{"compound": "PbSCl", "space_group": "C2/m", "method": "r²SCAN+rVV10 shifted to the HSE06 gap", "static refractive index n(0)": 2.44, "ion-clamped dielectric constant": 5.94, "n at 589 nm": 2.67, "static electronic birefringence": 0.221, "optical birefringence at 589 nm": 0.222, "lowest photon energy with direct absorption coefficient α_dir ≥ 1 μm⁻¹ [eV]": 2.23}
{"compound": "Ta₂Ir₃B₅", "space_group": "Imm2", "method": "r2SCAN meta-GGA", "absorption cross section per unit volume of a small sphere in water from 400 to 700 nm [μm²/μm³]": 11, "absorption cross section per unit volume of a small sphere in water from 700 to 1350 nm [μm²/μm³]": 4.4}
{"compound": "BaBe₂AsP", "space_group": "I4mm", "method": "r2SCAN meta-GGA", "hole effective mass in the ab plane [m_e]": 0.27, "c-axis hole mass m_h,c [m_e]": 1.1}
{"compound": "FeSO₃", "space_group": "Pnma", "method": "r²SCAN+U", "heat of formation [eV per atom]": -1.42}
{"compound": "La₂Cu₃In", "space_group": "Fmmm", "method": "r2SCAN meta-GGA", "average net Bader charge per La atom [e]": 1.45, "average net Bader charge per Cu atom [e]": -0.70, "average net Bader charge per In atom [e]": -0.81}
{"compound": "Ba₄AgTe₃", "space_group": "Pmmm", "method": "r²SCAN+rVV10", "electronic DOS at the Fermi energy [per eV per atom]": 0.70}
{"compound": "MgCu₃", "space_group": "Pm-3m", "method": "r2SCAN meta-GGA", "average net Bader charge per Mg atom [e]": 1.58, "average net Bader charge per Cu atom [e]": -0.53}
{"compound": "AgScTe₂", "space_group": "P-42₁m", "method": "r²SCAN+rVV10 shifted to the HSE06 gap", "RI at 589 nm (polarization ⊥ c)": 6.13, "refractive index n_c at 589 nm": 4.92}